DFT results

Q: What does DFT (r2SCAN) give for Au replacing Zn in kesterite copper zinc germanium sulfide (on 1 of 4 sublattice sites)?
A: The substitution energy is 2.30 eV.

Q: What does r2SCAN+D3(BJ) give for Nb replacing Hf (site 5 of 5) in Hf5Se7Te3 in #156 (on 1 of 15 sublattice sites) (remark: doubtful: it includes the strain energy of another functional's geometry)?
A: The substitution energy is 1.99 eV.